MgNiFeSnSe<sub>4</sub> (Pm) by r2SCAN+rVV10 => density 5.47 g/cm^3, E<sub>compound</sub> − E<sub>competing</sub> phases 81 meV/atom, E<sub>coh</sub> per atom 3.83 eV atom⁻¹, total DOS at the Fermi energy 0.43 per eV per atom
Cs2K6P3Rb (P-3m1) by LAK => density 2.51 g/cm^3, E<sub>compound</sub> − E<sub>competing</sub> phases 1 meV/atom
Y<sub>2</sub>MoO<sub>5</sub> (I4/m) by r²SCAN => density 5.57 g/cm^3, E<sub>compound</sub> − E<sub>competing</sub> phases 140 meV/atom, E<sub>coh</sub> per atom 6.64 eV atom⁻¹
Ba<sub>2</sub>PdMoTe<sub>4</sub> (P-1) by r²SCAN => density 5.92 g/cm^3, E<sub>compound</sub> − E<sub>competing</sub> phases 103 meV/atom, E<sub>coh</sub> per atom 3.99 eV atom⁻¹, total DOS at the Fermi energy 0.27 per eV per atom
TiW<sub>3</sub>Si<sub>2</sub> (P6<sub>1</sub>22) by r²SCAN => density 12.48 g/cm^3, E<sub>compound</sub> − E<sub>competing</sub> phases 26 meV/atom, E<sub>coh</sub> per atom 6.66 eV atom⁻¹, total DOS at the Fermi energy 0.56 per eV per atom
CuMgCrTe<sub>3</sub> (P-31m) by r2SCAN+rVV10 => density 5.88 g/cm^3, E<sub>compound</sub> − E<sub>competing</sub> phases 101 meV/atom, E<sub>coh</sub> per atom 3.34 eV atom⁻¹
Li<sub>2</sub>Co<sub>2</sub>Pt<sub>5</sub>Ga<sub>3</sub> (P4/nmm) by r²SCAN => density 13.66 g/cm^3, E<sub>coh</sub> per atom 4.74 eV atom⁻¹, total DOS at the Fermi energy 0.263 per eV per atom
ZnFeVO<sub>4</sub> (Imma) by r2SCAN+U => density 5.25 g/cm^3, E<sub>compound</sub> − E<sub>competing</sub> phases -4 meV/atom
Hf<sub>2</sub>TiO<sub>5</sub> (Pnma) by r2SCAN+U => density 7.77 g/cm^3, E<sub>compound</sub> − E<sub>competing</sub> phases 108 meV/atom
CaAlGe<sub>3</sub> (P-3m1) by r²SCAN => density 4.19 g/cm^3, E<sub>compound</sub> − E<sub>competing</sub> phases 13 meV/atom, E<sub>coh</sub> per atom 3.86 eV atom⁻¹, total DOS at the Fermi energy 0.05 per eV per atom
NbSiO<sub>4</sub> (I4<sub>1</sub>/amd) by r²SCAN => density 4.80 g/cm^3, E<sub>compound</sub> − E<sub>competing</sub> phases 101 meV/atom, E<sub>coh</sub> per atom 6.55 eV atom⁻¹
Hf2Co3Al (P-3m1) by r²SCAN => density 10.80 g/cm^3, E<sub>compound</sub> − E<sub>competing</sub> phases 19 meV/atom, E<sub>coh</sub> per atom 5.57 eV atom⁻¹, total DOS at the Fermi energy 0.26 per eV per atom
Sr2Fe2O5 (Ima2) by r2SCAN+U => density 4.98 g/cm^3
ZnIn<sub>2</sub>GeN<sub>4</sub> (I-4) by r²SCAN => density 6.60 g/cm^3, E<sub>compound</sub> − E<sub>competing</sub> phases 35 meV/atom, E<sub>coh</sub> per atom 3.85 eV atom⁻¹
Ta5Si6 (P4/mbm) by r²SCAN => density 10.71 g/cm^3, E<sub>coh</sub> per atom 6.52 eV atom⁻¹, total DOS at the Fermi energy 0.282 per eV per atom
Pt<sub>2</sub>WO<sub>5</sub> (Pmma) by r²SCAN => density 9.95 g/cm^3, E<sub>compound</sub> − E<sub>competing</sub> phases 244 meV/atom, E<sub>coh</sub> per atom 5.36 eV atom⁻¹
L21 Fe<sub>2</sub>TiAl by GGA-PBEsol => density 6.49 g/cm^3, E<sub>compound</sub> − E<sub>competing</sub> phases -43 meV/atom, total DOS at the Fermi energy 0.87 per eV per atom
RuPoBr<sub>6</sub> (P-1) by r2SCAN+rVV10 => density 5.32 g/cm^3, E<sub>compound</sub> − E<sub>competing</sub> phases 88 meV/atom, E<sub>coh</sub> per atom 2.62 eV atom⁻¹
Cu<sub>4</sub>OI<sub>2</sub> (P-42m) by r2SCAN+rVV10 => density 5.10 g/cm^3, E<sub>compound</sub> − E<sub>competing</sub> phases 126 meV/atom, E<sub>coh</sub> per atom 3.40 eV atom⁻¹
Mn<sub>3</sub>FeAl<sub>4</sub> (P4/mmm) by r²SCAN => density 5.01 g/cm^3, E<sub>compound</sub> − E<sub>competing</sub> phases 14 meV/atom, E<sub>coh</sub> per atom 3.89 eV atom⁻¹, total DOS at the Fermi energy 0.48 per eV per atom
Mg<sub>4</sub>Sb<sub>3</sub>As<sub>5</sub> (Cm) by r2SCAN+rVV10 => density 4.94 g/cm^3, E<sub>coh</sub> per atom 2.94 eV atom⁻¹, total DOS at the Fermi energy 0.032 per eV per atom
GaZr<sub>3</sub>N<sub>5</sub> (P2<sub>1</sub>/m), no spin by r²SCAN => density 5.88 g/cm^3, E<sub>coh</sub> per atom 6.37 eV atom⁻¹
Sc<sub>2</sub>WN<sub>4</sub> (Fmm2) by r²SCAN => density 6.33 g/cm^3, E<sub>coh</sub> per atom 6.39 eV atom⁻¹
RuIrO3 (P2/m) by r²SCAN => density 10.35 g/cm^3, E<sub>compound</sub> − E<sub>competing</sub> phases 80 meV/atom, E<sub>coh</sub> per atom 5.32 eV atom⁻¹, total DOS at the Fermi energy 0.48 per eV per atom
Hf<sub>3</sub>O<sub>4</sub> (C2/c) by r²SCAN => density 10.76 g/cm^3, E<sub>compound</sub> − E<sub>competing</sub> phases 93 meV/atom, E<sub>coh</sub> per atom 7.52 eV atom⁻¹, total DOS at the Fermi energy 0.18 per eV per atom
Co<sub>5</sub>Pd<sub>3</sub> (P4/nmm) by r²SCAN => density 10.16 g/cm^3, E<sub>compound</sub> − E<sub>competing</sub> phases 6 meV/atom, E<sub>coh</sub> per atom 4.50 eV atom⁻¹, total DOS at the Fermi energy 0.84 per eV per atom
Y<sub>3</sub>TiO<sub>6</sub> (R-3) by r2SCAN+U => density 4.93 g/cm^3, E<sub>compound</sub> − E<sub>competing</sub> phases 9 meV/atom
YNbF<sub>6</sub> (P-1) by r²SCAN => density 4.04 g/cm^3, E<sub>compound</sub> − E<sub>competing</sub> phases 82 meV/atom, E<sub>coh</sub> per atom 5.70 eV atom⁻¹
La<sub>2</sub>VTe<sub>4</sub> (Pbam) by r2SCAN+rVV10 => density 6.17 g/cm^3, E<sub>compound</sub> − E<sub>competing</sub> phases 87 meV/atom, E<sub>coh</sub> per atom 4.78 eV atom⁻¹
Co3CuN (Pm-3m) by r²SCAN => density 8.19 g/cm^3, E<sub>compound</sub> − E<sub>competing</sub> phases 51 meV/atom, E<sub>coh</sub> per atom 4.52 eV atom⁻¹, total DOS at the Fermi energy 0.34 per eV per atom
Zr<sub>2</sub>GeO<sub>6</sub> (P-1) by r²SCAN => density 5.99 g/cm^3, E<sub>compound</sub> − E<sub>competing</sub> phases 13 meV/atom, E<sub>coh</sub> per atom 6.69 eV atom⁻¹
CsCe(BO<sub>3</sub>)(CO<sub>3</sub>) (P2/c) by r2SCAN+rVV10 => density 4.52 g/cm^3, E<sub>coh</sub> per atom 6.18 eV atom⁻¹